Task: estimate the r²SCAN result for La2Cu2O5 (P42/m) (at 600 K).
Answer: lattice thermal conductivity (κl) along [100] 3.3 W m⁻¹ K⁻¹, κ_lat (b axis) 3.3 W m⁻¹ K⁻¹ and lattice thermal conductivity along the c axis 3.7 W m⁻¹ K⁻¹

Task: estimate the r²SCAN+SOC result for hole transport in Ir₂ZnB₂ (I4/mmm, tetragonal) (remark: The undoped crystal's own electrons and holes change the coefficient by 10 μV/K or more up to 10²¹ per cm³ at 300 K, up to 10²¹ at 600 K and up to 10²¹ at 900 K, and the second set's often at heavier doping and lower temperature too. Those values hang on the overlap, and on giving electrons and holes the same relaxation time. r2SCAN can close a real gap. HSE06 gives these bands no gap).
Answer: S (300 K, doping 1e+18 cm⁻³) 9 μV/K, S (300 K, doping 1e+19 cm⁻³) 9 μV/K, S (300 K, doping 1e+20 cm⁻³) 10 μV/K and S (300 K, doping 1e+21 cm⁻³) 14 μV/K